First-principles data

Within r2SCAN, Sn incorporated on the Sb sublattice (9-fold site) in BaPd₆Sb₄ (#187) (1 of 12 replaced) is found to have a substitution energy of -0.13 eV.
Within r2SCAN, an atomically thin sheet of ordered Sn₀.₅Ge₀.₅Se₂ is found to have a density of states within about 0.4 eV of the Fermi level of 0.113 states/eV per atom.
Within HSE06, VAu (#11) is found to have a density of states within about 0.2 eV of the Fermi level of 0.568 states/eV per atom and a mean Fermi velocity of 4.896 10⁵ m/s.
Hf₃SnO₈ (#3) was studied in MACE-MPA-0 (machine-learned potential), where its volume equals 12.4 Å³/atom.
Within r2SCAN, a neutral Cu vacancy in Cu₂Ni₃Ge₂ (#166) (28-atom cell, chemical potentials of the pure elements) is found to have a defect formation energy of 0.74 eV.
FrCuO (Cmcm) was studied in MS0 (remark: doubtful: it includes the strain energy of another functional's geometry), where its energy of formation equals -1.00 eV/atom.
Within HSE06, the FrLuS₂(112̄0) surface (#166) (film thickness 9.9 Å) is found to have a calculated band gap of 2.85 eV.
A neutral Ni vacancy in RhNiAuIn (#216) (32-atom cell, chemical potentials of the pure elements) was studied in r2SCAN, where its defect formation energy equals 0.03 eV.
Within r²SCAN+D3(BJ), a sheet of WMo2S6 (Cm) (2 layers) is found to have a calculated smallest direct gap of 1.209 eV.
RhPd₅ (#65) was studied in HISS, where its density of states within about 0.2 eV of the Fermi level equals 1.011 states/eV per atom.
the La₂Ni₄P₃(100) surface (#119) (film thickness 3.9 Å) was studied in HSE06, where its density of states within about 0.2 eV of the Fermi level equals 0.630 states/eV per atom.
Within SevenNet-l3i5 (machine-learned potential), YHfCu4 (P4/mmm) is found to have a shear modulus (Hill average) of 32.44 GPa, a Young's modulus (Hill average) of 88.53 GPa, an elastic constant C11 of 127.3 GPa, an elastic constant C12 of 97.16 GPa, an elastic constant C13 of 92.52 GPa and an elastic constant C33 of 169.9 GPa.
Within PET-OMat-S (machine-learned potential), Se incorporated on the S sublattice (next to 4 Cd) in ordered Cd₀.₅Zn₀.₅S (#25) (1 of 12 replaced) is found to have a substitution energy of 0.19 eV.
Within HSE06, the (001) surface of V11Ir (Immm) (6.2 Å film) is found to have a work function of 4.91 eV.
P incorporated on the Se sublattice (next to 3 Cd and 3 Pb) in Pb₄CdSe₂Te₃ (#8) (1 of 6 replaced) was studied in HSE06 (remark: doubtful: it includes the strain energy of another functional's geometry), where its substitution energy equals 2.15 eV.
A neutral O vacancy (next to 2 Li and 2 Nb) in Li₂TaNbO₆ (#25) (40-atom cell, chemical potentials of the pure elements) was studied in PBEsol, where its defect formation energy equals 5.56 eV.
A sheet of Cu2CrSe4 (I-42m) (3 layers) was studied in HSE06, where its calculated smallest direct gap equals 1.120 eV.
Within SCAN+rVV10, Br incorporated on the S sublattice (8-fold site) in Rb₆HgS₄ (#186) (1 of 16 replaced) (remark: doubtful: the moment doesn't fit the electron count, so bands are partly filled on this k-mesh) is found to have a net spin moment of the cell of 0.549 μB and a largest spin moment on one atom of 0.023 μB.
the Mo₃Zn₂N(001) surface (#213) (film thickness 6.7 Å) was studied in r2SCAN, where its work function equals 4.26 eV.
Within HISS, a neutral Se vacancy (site 5 of 6) in In₂Ga₂SSe₃ (#156) (supercell of 48 atoms) is found to have a calculated widest gap near the Fermi level of 1.172 eV and a calculated gap between filled and empty levels of 1.172 eV.
NbWMo2Te8 (P-6m2) was studied in LDA, where its density of states within about 0.4 eV of the Fermi level equals 0.315 states/eV per atom.
Within r²SCAN+rVV10+SOC, In incorporated on the Al sublattice (8-fold site) in RuRh₂Al₃ (#123) (1 of 12 replaced) is found to have a substitution energy of 1.82 eV.
Within MS-B86bl, As incorporated on the Se sublattice (site 2 of 2) in Cd₃SSe₂ (#157) (1 of 12 replaced) (remark: doubtful) is found to have a net spin moment of the cell of 0.248 μB and a largest spin moment on one atom of 0.052 μB.
Within LDA, GeBi₂Te₄ (#119) is found to have an energy of formation of -0.04 eV/atom. Measurements on GeBi2Te4 (R-3m) find a formation enthalpy of -149.8 kJ/mol (298 K, EMF).